Task: estimate the r2SCAN+rVV10 result for the reaction O-[C8H11O2Si]* + Hf(NMe2)4 → O-Hf(NMe2)3* + [C8H11O2Si]NMe2 (Hf(NMe2)4 = tetrakis(dimethylamido)hafnium) at a full inhibitor layer of trimethoxy(phenyl)silane (bound by SiPh(OMe)3 + H* → SiC8H11O2* + CH4O; 2.1 per nm²) on amorphous SiO2 with 4.1 OH per nm² (1.45 nm² cell) (remark: one patch of a glass that a learned potential made; the slab has a lower form).
Answer: Bader charge on the reacting O atom in the transition state -1.59 e, Bader charge on the reacting Si atom in the transition state 3.18 e, Bader charge on the reacting Hf atom in the transition state 2.56 e and Bader charge on the reacting N atom in the transition state -1.50 e

Task: estimate the transition-state theory on r2SCAN+rVV10 result for the reaction PhPO3H2 → C6H6O3P* + H* (by C-H scission; PhPO3H2 = phenylphosphonic acid) on clean Cu(111) surface (10 Pa gas pressure, 0.88 nm² cell) (remark: this method missed its lab check on sticking probabilities; assumes that the H is carried off; with estimated vibrations).
Answer: log10(r_net / s⁻¹) per site at 150 °C, competing reactions neglected -4.8, log10(r_net / s⁻¹) per site at 250 °C, competing reactions neglected -2.0, log10(r_net / s⁻¹) per site at 350 °C, competing reactions neglected -1.7 and log10(r_net / s⁻¹) per site at 450 °C, competing reactions neglected -1.6

Q: What does transition-state theory on rev-vdW-DF2//r2SCAN+rVV10 give for the reaction N-H* + Ru(tmm)(CO)3 → N-Ru(CO)3(tmm·H)* (Ru(tmm)(CO)3 = tricarbonyl(trimethylenemethane)ruthenium) on amorphous Si3N4 with 4.3 F and 4.3 NH per nm² (1.16 nm² cell, gas at 10 Pa) (remark: this method missed its lab check on sticking probabilities; its edge-sharing tetrahedra may be unusually reactive; one patch of a glass that a learned potential made; the saddle may be that of another motion; the slab has a lower form)?
A: The Arrhenius Ea of the reaction from the adsorbed state at 250 °C is 1.38 eV, the log10 of the rate constant from the adsorbed state in s⁻¹ at 250 °C is -0.8, the log10 of the backward rate constant (s⁻¹) at 250 °C is 2.8 and the log10(r_fwd / s⁻¹) per site at 250 °C, reverse reaction neglected is -9.1.

Q: What does CCSD(T)//PBE0-D3(BJ) give for the gas-phase reaction Al(C2H5)2(EtCp) → Al(C2H5)(EtCp) + C2H5 (remark: not checked against measurements)?
A: The ΔH_298K of reaction is 300.9 kJ mol⁻¹.